Simulation summary

Crystal	Space group	Method	Result
KCrUO6(NO3)	P21/c	DFT-r2SCAN	nearest neighbours (N–O) 1.21 Å; nearest neighbours (Cr–O) 1.58 Å; nearest neighbours (U–O) 1.78 Å; nearest neighbours (K–O) 2.72 Å
Pd₁₂PtIn₃	P4/mmm, #123	DFT-r2SCAN	nearest neighbours (Pd–Pd) 2.78 Å; nearest neighbours (Pd–Pt) 2.78 Å; nearest neighbours (Pd–In) 2.81 Å
ScTaRuRh	F-43m	DFT-r2SCAN	nearest neighbours (Sc–Rh) 2.75 Å; nearest neighbours (Sc–Ru) 2.75 Å; nearest neighbours (Ta–Ru) 2.75 Å
Fr₃MnH₅	I4/mcm, #140	r2SCAN+rVV10	nearest neighbours (Mn–H) 1.77 Å; nearest neighbours (Fr–H) 3.07 Å
F	Cmce	r2SCAN+rVV10	nearest neighbours (F–F) 1.40 Å
C13H15N3O3	Cc	r2SCAN+rVV10	nearest neighbours (H–N) 1.01 Å; nearest neighbours (H–O) 1.01 Å; nearest neighbours (C–H) 1.08 Å; nearest neighbours (C–O) 1.23 Å; nearest neighbours (C–N) 1.34 Å; nearest neighbours (C–C) 1.38 Å
CuAuZn2	I4/mmm	DFT-r2SCAN	nearest neighbours (Au–Zn) 2.68 Å; nearest neighbours (Cu–Zn) 2.68 Å
Mo3SeCl7	Cm	r2SCAN+U+rVV10	nearest neighbours (Mo–Cl) 2.39 Å; nearest neighbours (Mo–Se) 2.49 Å
Rb₆OSI₂	Fm-3m, #225	r2SCAN+rVV10	nearest neighbours (Rb–O) 2.72 Å; nearest neighbours (Rb–S) 3.12 Å; nearest neighbours (Rb–I) 4.14 Å
Mg2CrSbO6	P21/m	r2SCAN+U	nearest neighbours (Sb–O) 1.95 Å; nearest neighbours (Cr–O) 1.99 Å; nearest neighbours (Mg–O) 1.99 Å
Ba₅Pd₃	C2/m, #12	DFT-r2SCAN	nearest neighbours (Ba–Pd) 3.15 Å
Cu₂MgCr₄S₈	R-3m, #166	DFT-r2SCAN	nearest neighbours (Cu–S) 2.19 Å; nearest neighbours (Cr–S) 2.37 Å; nearest neighbours (Cu–Mg) 2.51 Å
C10H8Br2N2Pd	C2/c	r2SCAN+rVV10	nearest neighbours (H–C) 1.08 Å; nearest neighbours (N–C) 1.34 Å; nearest neighbours (N–Pd) 2.04 Å; nearest neighbours (Pd–Br) 2.43 Å
L10 VIr	P4/mmm, #123	DFT-r2SCAN	nearest neighbours (V–Ir) 2.66 Å
AuAl₅Te₈	P-42m, #111	r2SCAN+rVV10	nearest neighbours (Al–Te) 2.60 Å; nearest neighbours (Au–Te) 2.73 Å
Tl₂FeSbF₆	P2₁/m, #11	r2SCAN+U+rVV10	nearest neighbours (Fe–F) 1.97 Å; nearest neighbours (Sb–F) 2.16 Å; nearest neighbours (Tl–F) 2.58 Å